Task: estimate the HSE06 ΔSCF on r²SCAN+rVV10 geometries result for a C atom (bonded to 3 H and N; one of 4 alike) of intact adsorbed SiMe2(NMe2)2 on dried amorphous SiO$_2$ substrate with exposed, strained silicon sites and 1.4 × 10¹⁴ free OH groups per cm² (surface concentration Γ = 0.69 nm⁻²) (remark: its lab check passed, but had no case like this; one small patch, and a learned potential made the glass; the surface is metastable, as it has a lower form).
Answer: E$_B$(C 1s) (adsorbate-free surface E$_{vac}$ = 0, calibrated to one experimental line) 291.90 eV

Task: estimate the PBEsol ΔSCF on r²SCAN+rVV10 geometries result for a C atom (in C2H5Ga; bonded to 2 H, C and Ga) of reacted GaEt3 (split into C2H5Ga (on Ir and O), C2H5 (on O) and C2H5 (on Ir)) on Ir(111)-(2×2) with 0.25 ML of O in fcc sites (surface concentration Γ = 0.98 nm⁻²) (remark: its lab check passed, but had no case like this; other products may be lower).
Answer: BE(C 1s) relative to the Fermi edge with single-line experimental calibration 283.63 eV

Q: What does r²SCAN ΔSCF on r²SCAN+rVV10 geometries give for a C atom (in C5O5W; bonded to O and W, and to 3 W of the surface; C-O 1.29 Å, C-W 2.12 Å, C-surface W 2.22 to 2.43 Å) of reacted W(CO)6 (split into C5O5W (on W) and CO (on W)) on bare (110)-oriented tungsten surface (surface concentration Γ = 0.88 nm⁻²) (remark: its lab check passed, but had no case like this; other products may be lower)?
A: The BE(C 1s) relative to the Fermi edge with single-line experimental calibration is 284.79 eV.

Task: estimate the PBEsol ΔSCF on r²SCAN+rVV10 geometries result for a C atom (in CH3; bonded to 3 H, and to 3 Mo of the surface) of reacted SiMe3(NMe2) (split into C4H12NSi (on Mo) and CH3 (on Mo)) on bare (110)-oriented molybdenum surface (surface concentration Γ = 0.89 nm⁻²) (remark: its lab check passed, but had no case like this; other products may be lower).
Answer: BE(C 1s) relative to the Fermi edge with single-line experimental calibration 284.37 eV

Task: estimate the PBEsol ΔSCF on r²SCAN+rVV10 geometries result for a C atom (bonded to H and 2 N; C-N 1.33 to 1.34 Å) of intact adsorbed 1,2,4-triazole on hydroxylated monoclinic HfO2(-111), with 2.3 terminal OH and 2.3 bridging OH per nm² (coverage 0.76 per nm²) (remark: its lab check passed, but had no case like this).
Answer: E$_B$(C 1s) (adsorbate-free surface E$_{vac}$ = 0, calibrated to one experimental line) 291.58 eV

Q: What does HSE06 ΔSCF on r²SCAN+rVV10 geometries give for a C atom (bonded to H, 2 C and Zr; C-C 1.41 to 1.42 Å, C-Zr 2.56 Å; one of 4 alike) of gaseous methoxo(methyl)bis(methylcyclopentadienyl)zirconium (Zr(MeCp)2Me(OMe)) (gas phase, single molecule) (remark: its lab check passed, but lacked some of these elements)?
A: The C 1s binding energy (referenced to the vacuum level, calibrated to one measured line) is 289.84 eV and the C 1s core-level shift with respect to C bound to 4 H atoms in gaseous CH$_4$ is -1.00 eV.

Q: What does PBEsol ΔSCF on r²SCAN+rVV10 geometries give for a C atom (bonded to 3 H and C; one of 2 alike) of gaseous diethyltellurium (TeEt2) (isolated molecule) (remark: its lab check passed, but lacked some of these elements)?
A: The C 1s binding energy (referenced to the vacuum level, calibrated to one measured line) is 290.65 eV and the C 1s core-level shift with respect to C bound to 4 H atoms in gaseous CH$_4$ is -0.19 eV.

Task: estimate the PBEsol ΔSCF on r²SCAN+rVV10 geometries result for a C atom (bonded to H and 2 C, and to Ti of the surface; one of 4 alike) of intact adsorbed CoCp2 on clean (001)-oriented C54 TiSi$_2$ surface (surface concentration Γ = 0.64 nm⁻²) (remark: its lab check passed, but had no case like this; the thin slab distorts; the surface is metastable, as it has a lower form; partly dissociated, with a bond stretched by over 18%).
Answer: BE(C 1s) relative to the Fermi edge with single-line experimental calibration 284.44 eV

Q: What does HSE06 ΔSCF on r²SCAN+rVV10 geometries give for a C atom (bonded to 3 H and C; C-C 1.51 Å) of gaseous 4-methylamino-3-penten-2-one (Hacnac) (gas phase, single molecule)?
A: The C 1s binding energy (referenced to the vacuum level, calibrated to one measured line) is 290.25 eV and the C 1s core-level shift with respect to C bound to 4 H atoms in gaseous CH$_4$ is -0.59 eV.

Q: What does r²SCAN ΔSCF on r²SCAN+rVV10 geometries give for a C atom (in C8H10O2Ru; bonded to O and Ru, and to 3 Ru of the surface; one of 2 alike) of the adsorbed product of the step Ru(dmbd)(CO)3 → Ru(dmbd)(CO)2* + CO* (dmbd = 2,3-dimethylbutadiene) on Ru(0001) with a quarter monolayer of atomic oxygen adsorbed at hcp hollows in a (2×2) arrangement (surface concentration Γ = 0.99 nm⁻²) (remark: its lab check passed, but had no case like this; the product may have lower forms)?
A: The BE(C 1s) relative to the Fermi edge with single-line experimental calibration is 285.35 eV.

Task: estimate the r²SCAN ΔSCF on r²SCAN+rVV10 geometries result for a C atom (bonded to 3 H and C; C-C 1.49 Å) of intact adsorbed acetone on am-Al$_2$O$_3$ with a surface OH concentration of 7.2 per nm² (surface concentration Γ = 0.90 nm⁻²) (remark: one small patch, and a learned potential made the glass; the surface is metastable, as it has a lower form).
Answer: E$_B$(C 1s) (adsorbate-free surface E$_{vac}$ = 0, calibrated to one experimental line) 291.59 eV

Task: estimate the HSE06 ΔSCF on r²SCAN+rVV10 geometries result for a C atom (in C5HF6O2; bonded to 3 F and C; one of 2 alike) of reacted hexafluoroacetylacetone (enol) (split into C5HF6O2 (on In and Zn) and H (on O)) on bare amorphous InGaZnO4 (coverage 0.86 per nm²) (remark: its lab check passed, but had no case like this; one small patch, and a learned potential made the glass; other products may be lower; less sure, as electrons probably drifted into a level that the hole pulls down).
Answer: E$_B$(C 1s) (adsorbate-free surface E$_{vac}$ = 0, calibrated to one experimental line) 298.50 eV

Task: estimate the r²SCAN ΔSCF on r²SCAN+rVV10 geometries result for a C atom (in C9H17HfN2; bonded to H, 2 C and Hf; one of 5 alike) of the adsorbed product of the step N-H* + HfCp(NMe2)3 → N-Hf(C5H5)(NMe2)2* + HNMe2 on β-Si$_3$N$_4$(0001) surface with 6.0 NH$_2$ and 6.0 NH groups per nm² (surface concentration Γ = 0.67 nm⁻²) (remark: its lab check passed, but had no case like this; the product may have lower forms).
Answer: E$_B$(C 1s) (adsorbate-free surface E$_{vac}$ = 0, calibrated to one experimental line) 288.98 eV

Q: What does r²SCAN ΔSCF on r²SCAN+rVV10 geometries give for a C atom (in C2H5S; bonded to 2 H, C and S) of reacted EtSH (split into C2H5S (on Ta) and H (on Ta)) on bare (110)-oriented tantalum surface (surface concentration Γ = 0.81 nm⁻²) (remark: its lab check passed, but had no case like this; other products may be lower)?
A: The BE(C 1s) relative to the Fermi edge with single-line experimental calibration is 285.00 eV.

Q: What does HSE06 ΔSCF on r²SCAN+rVV10 geometries give for a C atom (bonded to 2 H, O and C) of gaseous 1-methoxy-2-methyl-2-propanol (Hmmp) (isolated molecule)?
A: The C 1s binding energy (referenced to the vacuum level, calibrated to one measured line) is 291.97 eV and the C 1s core-level shift with respect to C bound to 4 H atoms in gaseous CH$_4$ is 1.13 eV.

Q: What does RPBE ΔSCF on r²SCAN+rVV10 geometries give for a C atom (bonded to O and 2 C) of intact adsorbed acetylacetone (enol) on uncovered, distorted (100) face of TaN in its cubic phase (surface concentration Γ = 0.65 nm⁻²) (remark: its lab check passed, but had no case like this; the thin slab distorts; the surface is metastable, as it has a lower form; the slab is probably too thin, so it may be 0.4 eV off; at best metastable, as a reacted form is lower)?
A: The BE(C 1s) relative to the Fermi edge with single-line experimental calibration is 286.16 eV.

Task: estimate the HSE06 ΔSCF on r²SCAN+rVV10 geometries result for a C atom (bonded to 2 H, N and C; one of 2 alike) of gaseous pyrrolidine (gas phase, single molecule).
Answer: C 1s binding energy (referenced to the vacuum level, calibrated to one measured line) 291.20 eV and C 1s core-level shift with respect to C bound to 4 H atoms in gaseous CH$_4$ 0.36 eV

Task: estimate the PBEsol ΔSCF on r²SCAN+rVV10 geometries result for a C atom (in C7H6O; bonded to H, O and C, and to Si of the surface) of reacted benzaldehyde (inserted into a surface Si-Si bond) on Si(100)-(2×1), with one Cl on each dimer atom (coverage 0.85 per nm²) (remark: its lab check passed, but had no case like this; other products may be lower).
Answer: E$_B$(C 1s) (adsorbate-free surface E$_{vac}$ = 0, calibrated to one experimental line) 290.97 eV

Q: What does PBEsol ΔSCF on r²SCAN+rVV10 geometries give for a C atom (bonded to N and 3 C) of gaseous tert-butylhydrazine (tBuNHNH2) (gas phase, single molecule)?
A: The C 1s binding energy (referenced to the vacuum level, calibrated to one measured line) is 291.35 eV and the C 1s core-level shift with respect to C bound to 4 H atoms in gaseous CH$_4$ is 0.51 eV.

Q: What does PBEsol ΔSCF on r²SCAN+rVV10 geometries give for a C atom (bonded to F, and to 2 Ni and 2 Al of the surface) of intact adsorbed CF on bare, unpassivated (110) NiAl (surface concentration Γ = 1.08 nm⁻²) (remark: its lab check passed, but had no case like this; at best metastable, as a reacted form is lower)?
A: The BE(C 1s) relative to the Fermi edge with single-line experimental calibration is 284.72 eV.

Task: estimate the PBEsol ΔSCF on r²SCAN+rVV10 geometries result for a C atom (bonded to O and S, and to Si of the surface) of intact adsorbed COS on bare NiSi(010), in the setting Pnma, whose b is the shortest axis (coverage 0.89 per nm²) (remark: its lab check passed, but had no case like this; the thin slab distorts; the surface is metastable, as it has a lower form).
Answer: BE(C 1s) relative to the Fermi edge with single-line experimental calibration 285.04 eV

Task: estimate the PBEsol ΔSCF on r²SCAN+rVV10 geometries result for a C atom (in C5H3F6O2; bonded to H and 2 C) of reacted hexafluoroacetylacetone (enol) (turned into C5H3F6O2 (with H from the slab, on Si)) on H:Si$_{0.5}$Ge$_{0.5}$(100)-(2×1) with both atoms of every dimer singly H-terminated (surface concentration Γ = 0.82 nm⁻²) (remark: its lab check passed, but had no case like this; one random arrangement of the alloy; other products may be lower).
Answer: E$_B$(C 1s) (adsorbate-free surface E$_{vac}$ = 0, calibrated to one experimental line) 289.49 eV

Task: estimate the PBEsol ΔSCF on r²SCAN+rVV10 geometries result for a C atom (bonded to H and 2 C; one of 2 alike) of gaseous bis(acetylacetonato)platinum (Pt(acac)2) (isolated molecule) (remark: its lab check passed, but lacked some of these elements).
Answer: C 1s binding energy (referenced to the vacuum level, calibrated to one measured line) 289.65 eV and C 1s core-level shift with respect to C bound to 4 H atoms in gaseous CH$_4$ -1.19 eV

Q: What does PBEsol ΔSCF on r²SCAN+rVV10 geometries give for a C atom (in C3H9Si; bonded to 3 H and Si; one of 3 alike) of the adsorbed product of the step O-H* + SiMe3(NMe2) → O-SiMe3* + HNMe2 on Ge(100)-(2×1), with one OH and one H on each dimer, and every OH on the same side of the row (coverage 0.78 per nm²) (remark: its lab check passed, but had no case like this; the product may have lower forms)?
A: The E$_B$(C 1s) (adsorbate-free surface E$_{vac}$ = 0, calibrated to one experimental line) is 288.53 eV.

Q: What does PBEsol ΔSCF on r²SCAN+rVV10 geometries give for a C atom (in CO; bonded to O, and to 3 Rh of the surface) of the adsorbed product of the step W(CO)5* → W(CO)4* + CO* (earlier: W(CO)6 dissociates at its bond to CO) on bare (111)-oriented rhodium surface (surface concentration Γ = 1.01 nm⁻²) (remark: its lab check passed, but had no case like this; the product may have lower forms)?
A: The BE(C 1s) relative to the Fermi edge with single-line experimental calibration is 285.39 eV.

Task: estimate the r²SCAN ΔSCF result for an added C atom (bonded to 1 N at 1.32 Å and 3 Ti at 1.99 to 2.34 Å; in the electrode's outer plane) at interstitial C (in the electrode's outer plane) in a stack of TiN(001)/a-HfO$_2$/TiN(001) MIM structure with 5.2 added oxygen atoms per nm² (remark: atoms' shifts narrowly missed their lab check; one small model of the interface; the stack has a lower, rebuilt form; includes a wider rearrangement of the stack; atoms move off their sites; the oxide's binding energies are probably too high).
Answer: C 1s XPS peak position in binding energy (E$_F$ = 0, calibrated to one measured peak) 283.21 eV

Q: What does PBEsol ΔSCF on r²SCAN+rVV10 geometries give for a C atom (in C4CoO4; bonded to O and Co; C-O 1.14 Å, C-Co 1.79 Å; one of 2 alike) of reacted Co2(CO)8 (split into 2 × C4CoO4 (on Co and Si)) on CoSi$_2$(111) (bare, Si-Co-Si termination) (surface concentration Γ = 0.91 nm⁻²) (remark: its lab check passed, but had no case like this; other products may be lower)?
A: The BE(C 1s) relative to the Fermi edge with single-line experimental calibration is 286.19 eV.

Q: What does RPBE ΔSCF on r²SCAN+rVV10 geometries give for a C atom (bonded to 2 H, O and C; one of 4 alike) of gaseous tetraethoxygermane (Ge(OEt)4) (gas phase, single molecule)?
A: The C 1s binding energy (referenced to the vacuum level, calibrated to one measured line) is 291.79 eV and the C 1s core-level shift with respect to C bound to 4 H atoms in gaseous CH$_4$ is 0.95 eV.

Task: estimate the r²SCAN ΔSCF on r²SCAN+rVV10 geometries result for a C atom (in C4F6; bonded to 2 F and 2 C; one of 2 alike) of reacted octafluorocyclobutane (split into C4F6 (on Ti) and 2 × F (on Ti)) on bare TiN(100) (coverage 0.86 per nm²) (remark: its lab check passed, but had no case like this; other products may be lower).
Answer: BE(C 1s) relative to the Fermi edge with single-line experimental calibration 291.19 eV

Q: What does PBEsol ΔSCF on r²SCAN+rVV10 geometries give for a C atom (in C5H7O2; bonded to O and 2 C; one of 2 alike) of reacted acetylacetone (enol) (split into C5H7O2 (on Ga) and H (on O)) on β-Ga$_2$O$_3$ (010) surface without adsorbates (surface concentration Γ = 0.73 nm⁻²) (remark: its lab check passed, but had no case like this; the surface is metastable, as it has a lower form; other products may be lower; less sure, as electrons probably drifted into a level that the hole pulls down)?
A: The E$_B$(C 1s) (adsorbate-free surface E$_{vac}$ = 0, calibrated to one experimental line) is 293.19 eV.

Task: estimate the LAK ΔSCF on r²SCAN geometries result for a C atom (bonded to 5 Ta at 2.16 to 2.31 Å; in the electrode's outer plane) in a stack of TaC(001)/m-HfO$_2$(001)/TaC(001) stack (remark: atoms' shifts narrowly missed their lab check; one small model of the interface).
Answer: C 1s XPS peak position in binding energy (E$_F$ = 0, calibrated to one measured peak) 282.31 eV and C 1s core-level shift relative to the mean binding energy inside the electrode -0.72 eV

Q: What does RPBE ΔSCF on r²SCAN+rVV10 geometries give for a C atom (bonded to 3 H and N; one of 6 alike) of intact adsorbed SiH(NMe2)3 on bare (111)-oriented copper surface (surface concentration Γ = 1.14 nm⁻²) (remark: its lab check passed, but had no case like this)?
A: The BE(C 1s) relative to the Fermi edge with single-line experimental calibration is 285.61 eV.